SrAg2Ge2 [I4/mmm], r2SCAN structure / r2SCAN / ρ₀λ product along a (constant mean free path approximation): 18.8 ×10⁻¹⁶ Ω m² / resistivity–mean free path product for transport along c, constant-λ approximation: 12.2 ×10⁻¹⁶ Ω m² / ρ·λ (constant-MFP model, with ρ taken as 3/Tr σ): 15.9 ×10⁻¹⁶ Ω m²
non-crystalline Ga-Zn oxide of metal composition Ga:Zn = 5:1, Ga atom (with a share of the trapped electrons; neighbours O at 1.89, 1.91 and 1.95 Å; nearest metal Ga at 2.48 Å; 3.94 Å from the defect) at interstitial H (charge -1; as a hydroxyl; nearest metals Ga at 2.3 Å, Zn at 2.4 Å, Ga at 2.5 Å, Ga at 2.6 Å and Ga at 2.7 Å) / HSE06 ΔSCF on r2SCAN geometries (remark: not checked against measurements; a learned potential made the glass; metals trap two of the electrons, and in HSE06 such forms are almost never as stable as charge +1; includes a lasting rearrangement of the glass; without the cell's charged background, about 0.2 eV higher per unit of positive charge) / Ga 2p core-level shift (CLS) from the mean Ga binding energy in the pristine film: -0.48 eV
C occupying an interstitial site at the (011) twin boundary of C54-structured TiSi2, 0.88 at./nm² of solute, a < b < c / PBEsol + Landauer transport (remark: the same calculation in r2SCAN missed its lab check on pure metals' clean boundaries) / solute-induced increase in specific grain boundary resistance: 0.344 fΩ m² / area-specific resistance: 1.12 fΩ m² / mean electron reflectance: 40.7 % / Landauer conductance divided by cross-sectional area: 0.3626 ×10¹⁵ S/m²
coincidence interface of Cu(111) with two sheets of graphene, 12 surface cells on 13 of graphene, rotated 16.1°, with graphene strained by -1.5% and -1.5% / rev-vdW-DF2 (remark: not checked against measurements; an idealized interface) / work of cleaving inside the Cu, leaving its interfacial layer attached: 2.67 J/m^2
low-density a-InGaZnO4 (ρ = 5.24 g/cm³), O atom (bonded to 1 In and 2 Ga; 3.56 Å from the defect) at interstitial H (charge +1; as a hydroxyl; nearest metals In at 2.8 Å, Zn at 2.9 Å, In at 3.0 Å, Zn at 3.0 Å and In at 3.1 Å) / LAK on r2SCAN geometries (remark: such values missed their lab check; a learned potential made the glass; includes a lasting rearrangement of the glass) / ¹⁷O QCC (C_Q): 5.04 MHz
tetragonal P4mm PbTiO3(001) ferroelectric capacitor with Pt(001) electrodes under short-circuit boundary conditions, 17 cation planes thick, ending in TiO2, fcc Pt strained to fit the film, abrupt single-domain model, with Zr in place of all the outermost cations at its top interface, polarized away from the top interface, planes counted from the interface that the polarization points away from / r2SCAN+rVV10 (remark: not checked against measurements) / mean net Bader charge on the cations of cation layer 7: 2.29 e / mean net Bader charge on the cations of cation layer 8: 1.43 e / mean net Bader charge on the cations of cation layer 9: 2.29 e / mean net Bader charge on the cations of cation layer 10: 1.43 e / mean net Bader charge on the cations of cation layer 11: 2.29 e / mean net Bader charge on the cations of cation layer 12: 1.43 e
fluorinated β-Ga2O3(010), with 11.6 F per nm², ligand transfer F* + SiCl4 → Cl* + SiFCl3, which hands Cl to a top Ga atom (originally bonded to 3 F and 2 O; already with 2 Cl in place of as many F), 1.37 nm² cell / r2SCAN+rVV10 (remark: this method missed its lab check on barriers; the surface is metastable, as it has a lower form) / activation energy from the adsorbed state: 2.24 eV / energy of the transition state relative to the isolated reactants: 1.55 eV / overall barrier including desorption (largest rise from any state to a later one): 2.24 eV
amorphous In-Ga oxide (In:Ga = 1:5), O atom (bonded to 1 In and 2 Ga at 1.83 to 2.08 Å), defect-free, quenched sample 1 / r2SCAN with semicore states (remark: such values missed their lab check; a learned potential made the glass) / ¹⁷O QCC (C_Q): 5.55 MHz
α-Al2O3 [R-3c, #167], carbon–zinc complex (C(Al)–Zn(Al)), charge 0, C1 symmetry, local vibrational mode: the highest of 3 / RPBE at r2SCAN's lattice (remark: its lab check passed, but had no case like this) / ω_harm: 1453 1/cm
m-HfO2 (-111) slab in vacuum (P21/c, 5 cation layers), 44 Å² surface cell, 2 O swapped for NH on each of the top and bottom faces / r2SCAN+rVV10 (remark: not checked against measurements) / cation interlayer distance d_1,2, counted from the surface and averaged over the two sides of the slab: 3.104 Å / cation interlayer distance d_2,3, counted from the surface and averaged over the two sides of the slab: 3.147 Å
W(110) (clean surface), F atom (bonded to 3 W of the surface; one of 2 alike) of reacted NF3 (split into N (on W) and 3 × F (on W)), 0.88 nm⁻² coverage / r2SCAN ΔSCF on r2SCAN+rVV10 geometries (remark: not checked against measurements; other products may be lower) / F 1s XPS chemical shift referenced to F bonded to N in the free NF3 molecule after addition of the adsorbate-free surface's work function: -4.86 eV / F 1s XPS shift due to initial-state effects, relative to N-bound F in NF3 vapor, after adding the work function of the surface without adsorbate: -0.99 eV / final-state contribution to the F 1s core-level shift relative to F bonded to N in gas-phase NF3, with the work function of the adsorbate-free surface added: -3.87 eV
elementary step Ir(CO)4* + * → Ir(CO)3* + CO* on Ir(111) / rev-vdW-DF2 (remark: this method missed its lab check; a ligand is bound by another atom than usual) / activation energy (E_a) relative to the adsorbed reactant state: 0.08 eV
reaction B2* → 2 B* on Si-terminated CoSi2(111) / rev-vdW-DF2 (remark: the saddle has no imaginary mode on a rigid slab; the barrier may be too low, as DFT didn't follow the whole path) / boron–boron distance in the transition structure (bond being broken): 2.54 Å / net charge on the adsorbate at the saddle point (Bader partitioning): -1.88 e / ZPE correction to the forward barrier: -0.05 eV
SiH4 adsorbed on germanium (100)-(2×1) with one SH and one H on every dimer, the SH groups lined up on the same side of the row, 0.78 intact molecules per nm² / ωB97M-V//r2SCAN+rVV10 (remark: not checked against measurements) / adsorption energy E_ads (negative = exothermic): -0.25 eV
HfN [Fm-3m, #225], cobalt diffusing by the vacancy mechanism, substitutional on the N site, paired with V_N / r2SCAN (remark: not checked against measurements) / E_b(solute–vacancy), with E_b > 0 for attraction: 0.04 eV
amorphous InGaZnO_x (In/Ga/Zn molar ratio 3/1/1), O atom (bonded to 3 In and 1 Ga; 2.77 Å from the defect) at an O vacancy holding one H (charge -1; as H on metal; the missing O was bonded to 2 In and 1 Zn; nearest metals In at 1.6 Å, In at 2.1 Å, In at 2.2 Å, Zn at 2.6 Å and Zn at 3.1 Å) / LAK on r2SCAN geometries (remark: such values missed their lab check; a learned potential made the glass; it may ionize in a larger cell; metals trap two of the electrons, and in HSE06 such forms are almost never as stable as charge +1) / ¹⁷O QCC (C_Q): -1.89 MHz
gaseous CH3CFCF3 / ωB97M-V//ωB97X-D3(BJ) (remark: not checked against measurements) / AEA: 1.31 eV
first transition state in the aqueous cleavage of the Si-O bond of Si(CH3)2(OH)-OSi(OH)3 (a cluster model of a low-k organosilicate) by acid hydrolysis with H3O⁺, 3 further explicit waters, etchant at 1 mol/L, associative path; at this point: Si-O forms and H transfer / ωB97M-V/SMD//B3LYP-D4 / Wiberg bond order (WBO) of the silicon–oxygen bond to the leaving group: 0.47 / IAO partial charge of the central Si: 1.68 e / q_IAO(leaving O): -0.90 e / Wiberg bond index of the forming Si–O bond: 0.23
Heusler CuAuZn2 / r2SCAN (remark: the lattice has imaginary phonons at 295 K in one or more functionals) / lattice parameter a: 6.093 Å [experimental value: a = 6.127 Å (β″, Heusler (Cu2MnAl type), alloy 25.22 Au, 24.72 Cu, 50.06 at.% Zn)]
aqueous cleavage of the Si-O bond of Si(OSi(OH)3)(OH)2-OSi(OH)3 (a cluster model of SiO2) by HF2⁻, microsolvated by 3 extra waters, 1 mol/L etchant, associative route / ωB97M-V/SMD//B3LYP-D4 (remark: this method missed its lab check; in ωB97M-V/SMD it lies below a neighboring minimum, so is no barrier from that side) / ΔG(separated reactants → TS2) at 25 °C (H transfer): 17.0 kJ mol⁻¹
gaseous Htfac, name: trifluoroacetylacetone (enol) / binary-encounter-Bethe (BEB) theory on Hartree-Fock orbitals with an ωB97M-V threshold (remark: not checked against measurements) / total electron-impact ionization cross section Q_ion(10 eV): 0.00632 Å² / total electron-impact ionization cross section Q_ion(12 eV): 0.244 Å² / total electron-impact ionization cross section Q_ion(15 eV): 0.757 Å² / total electron-impact ionization cross section Q_ion(20 eV): 2.49 Å² / total electron-impact ionization cross section Q_ion(30 eV): 6.81 Å² / total electron-impact ionization cross section Q_ion(50 eV): 11.7 Å²
SiH3Br* → SiH2Br* + H* on Si-terminated TiSi(210) (b < c < a) / RPBE//rev-vdW-DF2 (remark: it probably has a faster way to split) / activation energy (E_a) relative to the adsorbed reactant state: 0.18 eV / apparent activation energy relative to the gas-phase reactant: -0.45 eV
gas-phase reaction AlMe3(NMe3) → AlMe3 + NMe3 / ωB97M-V//PBE0-D3(BJ) (remark: this method missed its lab check) / bond dissociation enthalpy (BDE) at 298 K: 116.6 kJ mol⁻¹ / Gibbs free energy of reaction at 298 K and 1 bar: 63 kJ mol⁻¹ / Gibbs free energy of reaction at 500 K and 1 bar: 29 kJ mol⁻¹ / Gibbs free energy of reaction at 700 K and 1 bar: -4 kJ mol⁻¹
F impurity at the fcc Rh Σ9 (221)[1-10] symmetric tilt GB, solute coverage 1.15 atoms/nm² / r2SCAN (remark: this method missed its lab check) / minimum segregation energy over all sites, relative to the most stable bulk Rh site (negative if bound): -1.23 eV